Computed values

Crystal & Space group & System & Method & ⟨d$_{NN}$(Ta–C)⟩ [Å] & ⟨d$_{NN}$(Nb–C)⟩ [Å] \\
\hline
Ta0.5Nb1.5GaC & P63/mmc & random alloy & DFT-r2SCAN & 2.17 & 2.19 \\